{"compound": "NaBa4B3P6", "space_group": "Im-3m", "system": "start: r²SCAN", "method": "GW (G0W0 from r²SCAN)", "theoretical bandgap [eV]": 2.63}
{"compound": "InAlTe3", "space_group": "Cc", "method": "HSE06", "theoretical bandgap [eV]": 1.61}
{"compound": "ScGaO3", "space_group": "R3c", "method": "HSE06", "theoretical bandgap [eV]": 5.72}
{"compound": "V4MoO13", "space_group": "P1", "method": "HSE06", "theoretical bandgap [eV]": 2.82}